Simulation summary

- Sn₈Si₄TeSe₅S₁₀ in P1, No. 1: r²SCAN+rVV10 elastic shear modulus 12 GPa, E 31 GPa
- MgVS₂ in P4/mmm, No. 123: r²SCAN+rVV10 bulk elastic modulus 90 GPa
- AlMoO₄ in C2/m, No. 12: DFT-r2SCAN elastic shear modulus 147 GPa, E 370 GPa
- Sc2BeSi3 in P6/mmm, (30-31) surface: r²SCAN+rVV10 surface energy per unit area 1.49 J/m²
- half-Heusler ZrPtSn, temperature: 900, bands: hse06, carriers: holes, doping: 19: perturbation theory (r²SCAN) electronic dielectric constant supplied to AMSET 15.6
- Cu₂ThO₄ in I4₁/a, No. 88: r²SCAN+U cell volume per atom 11.9 Å³ per atom
- Cs₂NdIO₆(100) surface in Fm3̄m, No. 225: r²SCAN+rVV10 surface energy per unit area 0.91 J/m²
- MgW₃O₈ in P1̄, No. 2: DFT-r2SCAN total magnetic moment per atom 0.00 μB/atom
- YInAl in P6₃/mmc, No. 194: r²SCAN, with independent particles imaginary refractive index k of the film at 365 nm 3.03, thin-film refractive index (n) at λ = 365 nm 2.56
- Ra₂Pd₂Au in Cmce, No. 64: DFT-PBEsol formation energy -0.51 eV per atom
- Ga₈Bi₃Sb₅ in P4̄, No. 81: r²SCAN+rVV10 mass density 6.30 g/cm^3, energy of cohesion 2.99 eV per atom, total DOS at the Fermi energy 0.003 per eV per atom
- TiTaRe₂(101) surface in P4/mmm, No. 123: DFT-r2SCAN surface energy per unit area 3.50 J/m²